Calculated properties

Pt2SiGe3 (Pn-3m, No. 224) by SevenNet-l3i5 (machine-learned potential) -> transverse speed of sound in a polycrystal 0.922 km/s, elastic Debye temperature 120.5 K
ZrPd6Pt2 intermetallic (Immm, No. 71) by EAM (force field) -> transverse speed of sound in a polycrystal 1.698 km/s, elastic Debye temperature 229.0 K
CsAuZnTeSe (C2/m, No. 12) by PET-MAD-S 1.6 (machine-learned potential) -> transverse speed of sound in a polycrystal 1.149 km/s, elastic Debye temperature 120.5 K
BaCaBiSbO6 (R3, No. 146) by MACE-MPA-0 (machine-learned potential) -> transverse speed of sound in a polycrystal 2.861 km/s, elastic Debye temperature 381.6 K
WNi2 intermetallic (Immm, No. 71) by DFT (r2SCAN) -> transverse speed of sound in a polycrystal 2.832 km/s, elastic Debye temperature 410.9 K
AgCuIn2Se2S2 (P1) by DFT-PBEsol -> transverse speed of sound in a polycrystal 1.891 km/s, elastic Debye temperature 220.2 K
Ta2FeCoNi4 intermetallic (Cmmm, No. 65) by EAM (force field) -> transverse speed of sound in a polycrystal 2.522 km/s, elastic Debye temperature 368.2 K
LaGaSeS (Pm) by DFT-PBEsol -> transverse speed of sound in a polycrystal 2.595 km/s, elastic Debye temperature 302.3 K
Fr2Rb2Ag4Te3Se (Cm) by DFT-PBEsol -> transverse speed of sound in a polycrystal 1.582 km/s, elastic Debye temperature 161.7 K
B5As2P3 (R3m, No. 160) by DFT-PBEsol -> transverse speed of sound in a polycrystal 6.076 km/s, elastic Debye temperature 859.3 K
Ba2Sr7CaMg2 (I4mm) by MACE-MPA-0 (machine-learned potential) -> transverse speed of sound in a polycrystal 1.735 km/s, elastic Debye temperature 156.7 K
Zn3Ge3P3SbAs2 (Cm, No. 8) by MACE-MPA-0 (machine-learned potential) -> transverse speed of sound in a polycrystal 2.325 km/s, elastic Debye temperature 272.3 K
V3Si2Ge4 (C2, No. 5) by MACE-MPA-0 (machine-learned potential) -> transverse speed of sound in a polycrystal 4.234 km/s, elastic Debye temperature 579.9 K
Nb3FeRh2 intermetallic (P4/mmm, No. 123) by DFT-PBEsol -> transverse speed of sound in a polycrystal 2.630 km/s, elastic Debye temperature 359.1 K
Mg2Si2P3As (C2, No. 5) by DFT (r2SCAN) -> transverse speed of sound in a polycrystal 3.729 km/s, elastic Debye temperature 446.3 K
YLu3Ni4Sb4 (yttrium lutetium nickel antimonide) (P-43m, No. 215) by PET-OMat-S (machine-learned potential) -> transverse speed of sound in a polycrystal 2.676 km/s, elastic Debye temperature 321.1 K
wurtz-stannite AgCd2GaSe4 (Pmn21) by DFT-PBEsol -> transverse speed of sound in a polycrystal 1.703 km/s, elastic Debye temperature 192.4 K
BaCa2Zn3O3S3 (R3, No. 146) by MACE-MPA-0 (machine-learned potential) -> transverse speed of sound in a polycrystal 2.679 km/s, elastic Debye temperature 333.5 K
Ba3Ca3BiSb2H3 (R32, No. 155) by SevenNet-0 (machine-learned potential) -> transverse speed of sound in a polycrystal 1.098 km/s, elastic Debye temperature 119.2 K
La2AlPb intermetallic (Amm2, No. 38) by DFT-PBEsol -> transverse speed of sound in a polycrystal 1.890 km/s, elastic Debye temperature 201.2 K
LaGeN2F (Cmcm, No. 63) by DFT-PBEsol -> transverse speed of sound in a polycrystal 2.082 km/s, elastic Debye temperature 279.2 K
MgZnY4O8 (magnesium zinc yttrium oxide) (F-43m, No. 216) by MACE-MPA-0 (machine-learned potential) -> transverse speed of sound in a polycrystal 3.615 km/s, elastic Debye temperature 490.7 K
HfV2AlIn3 intermetallic (Fmm2, No. 42) by PET-OMat-S (machine-learned potential) -> transverse speed of sound in a polycrystal 2.485 km/s, elastic Debye temperature 310.2 K
CrAu5 intermetallic (P4/mmm, No. 123) by DFT-PBEsol (remark: not the ground state) -> transverse speed of sound in a polycrystal 1.332 km/s, elastic Debye temperature 176.2 K